compound & space group & system & functional & remark & number of unpaired electrons per defect of charge -1 & number of unpaired electrons per defect of charge -2 & on-site magnetic moment of Zn in the -1 charge state, integrated over the PAW sphere [Bohr magnetons] \\
\hline
GeSi3 & P-4m2 & Zn on Ge's site, an ordered alloy & r²SCAN & the spin is unsure & 1 & 0.0 & 0.06 \\